Simulation summary

Crystal & Space group & Functional & Remark & Result \\
\hline
GaS on Mo0.5W0.5Se2 & - & r2SCAN+rVV10 with HSE06 band edges & - & electron barrier from the lower sheet into the upper 0.164 eV \\
tetragonal K$_{2}$HgO$_{2}$(110)/tetragonal MgF$_{2}$(101) heterointerface & - & r2SCAN+rVV10 with HSE06 band edges & - & valence offset (film less substrate) 3.40 eV; conduction offset (film less substrate) -2.94 eV \\
cubic LaB$_{6}$(111) grown on fcc Cu(100), coincidence cell 3 & - & r2SCAN+rVV10 & - & work of separation 2.27 J/m²; shortest distance across 2.03 Å; contact potential -0.710 eV \\
(201)-oriented Ti$_{4}$N surface & Cmmm & r²SCAN & - & work function 4.25 eV \\
Cu$_{3}$Au(111) coating on LiGaO$_{2}$(010) (β-NaFeO2 type) & - & r2SCAN+rVV10 & - & spacing 2.01 Å \\
I4/mmm Y2BiO2(103) on Fm-3m MgO(100) & - & r2SCAN+rVV10 with HSE06 band edges & this method failed a lab check: a barrier's change between two metals on one substrate & electron barrier 3.05 eV; hole barrier 3.65 eV \\
Cmcm Hf3AlN(001) on Fm-3m K2Se(110) & - & r2SCAN+rVV10 & this method failed a lab check: work of separation & work of separation 1.10 J/m² \\
P42/nmc HfO2(101) on I41/a ZrGeO4(112), fit 2 & - & r2SCAN+rVV10 with HSE06 band edges & - & valence offset (film less substrate) -0.0353 eV; conduction offset (film less substrate) 0.447 eV \\
2D heterostructure CaI$_{2}$/PtO$_{2}$ & - & r2SCAN+rVV10 with HSE06 band edges & - & electron barrier from the lower sheet into the upper 2.34 eV \\
tetragonal CdSnAs$_{2}$(110) grown on cubic BN(110) & - & r2SCAN+rVV10 & - & work of separation 0.478 J/m²; shortest distance across 2.19 Å; interface dipole -0.614 eV \\
orthorhombic WP$_{2}$(111) grown on cubic BeS(110) & - & r2SCAN+rVV10 & - & shortest distance across 2.14 Å; interface dipole 0.00249 eV \\
fluorite-type PtIn$_{2}$(110)/cubic AlP(110) stack & - & r2SCAN+rVV10 with HSE06 band edges & this method failed a lab check: a barrier's change between two metals on one substrate & electron barrier 0.840 eV; hole barrier 1.43 eV \\
C49 ZrSi$_{2}$(010) grown on orthorhombic NiSi(001) & - & r2SCAN+rVV10 & - & work of separation 3.26 J/m²; shortest distance across 2.28 Å; contact potential -0.0690 eV \\
cubic ScPtSb(110)/orthorhombic InS(100) heterointerface & - & r2SCAN+rVV10 with HSE06 band edges & - & valence offset (film less substrate) 2.13 eV; conduction offset (film less substrate) 1.02 eV \\
Zn$_{3}$Co$_{2}$Hf$_{3}$ & Cmcm & r²SCAN & - & energy of formation -0.19 eV per atom \\
4H SiC(0001)A grown on rhombohedral Ba$_{3}$Nb$_{2}$O$_{8}$(0001) & - & r2SCAN+rVV10 & - & work of separation 3.25 J/m²; shortest distance across 1.68 Å; interface dipole 2.68 eV \\